Simulation summary

With r²SCAN+rVV10, we obtain for TlSbP2S6 (P21) (remark: without LO-TO splitting) a highest zone-center phonon of 658 cm⁻¹. Calculations on ordered CuIn0.5Ga0.5O2 (P-3m1) with r2SCAN meta-GGA yield a calculated band gap of 0.8 eV. Calculations on Zn4RbP3 (P4/mmm) (at 300 K) with r2SCAN meta-GGA yield a frequency below which heat is carried in 100 nm grains (50%) of 58 cm-1 and a frequency below which heat is carried in 100 nm grains (90%) of 156 cm-1. With r2SCAN meta-GGA, we obtain for Mg2GaO5B (Pbam) a rms displacement along one axis (B, 0 K) of 4.9 pm, a rms displacement along one axis (B, 300 K) of 6.3 pm, a rms displacement along one axis (O, 0 K) of 5.1 pm, a rms displacement along one axis (O, 300 K) of 6.7 pm, a rms displacement along one axis (Mg, 0 K) of 4.8 pm and a rms displacement along one axis (Mg, 300 K) of 6.7 pm. With r²SCAN+rVV10, we obtain for β-GaSe (P63/mmc) a mean linear thermal expansion (100 K) of 6.6 ppm/K, a mean linear thermal expansion (200 K) of 9.0 ppm/K, a mean linear thermal expansion (300 K) of 9.7 ppm/K, a mean linear thermal expansion (400 K) of 9.9 ppm/K, a mean linear thermal expansion (500 K) of 10.0 ppm/K and a mean linear thermal expansion (700 K) of 10.1 ppm/K. In experiments on GaSe (phase not stated), the linear thermal expansion coefficient is 10.8 10⁻⁶/K (single crystal, 300 K). Calculations on ordered PtSe0.25S0.75 (P-4m2) with r2SCAN meta-GGA yield a Frohlich coupling (hole) of 0.21 and a Frohlich coupling (electron) of 0.21. With HSE06 + spin-orbit coupling, we obtain for electrons as charge carriers in Al2BaTe2Se2 (Cccm) a highest power factor over relaxation time (300 K) of 4.7 ×10¹⁰ W/(m K² s), a highest power factor over relaxation time (600 K) of 14 ×10¹⁰ W/(m K² s) and a highest power factor over relaxation time (900 K) of 24 ×10¹⁰ W/(m K² s). With HSE06 hybrid DFT, we obtain for thenardite-type Cd2SiO4 an electronic permittivity of 3.47, a refractive index of 1.86, a birefringence of 0.066, a reflectance below the gap of 0.091 and an electronic polarisability of 9.44 Å³ per formula unit. Measurements on it find a size of the birefringence of 0.014 (at 589 nm).